Calculated properties

- reaction CuI* + B* → Cu* + BI* on Cu(111): rev-vdW-DF2 (remark: the saddle is only one stage's, and another may be higher; DFT didn't follow the whole path) Cu-I distance in the transition state (breaking bond) 2.41 Å, I-B distance in the transition state (forming bond) 3.25 Å, magnitude of the transition state's imaginary frequency (rigid slab) 27 cm-1, net Bader charge on the adsorbate in the transition state -0.13 e, zero-point correction to the forward barrier 0.00 eV
- CuI* → Cu* + I* on Al-terminated θ-CuAl2(001): rev-vdW-DF2 (remark: the saddle has no imaginary mode on a rigid slab; the surface itself rearranges) Cu-I distance in the transition state (breaking bond) 3.01 Å, net Bader charge on the adsorbate in the transition state -1.56 e, zero-point correction to the forward barrier 0.00 eV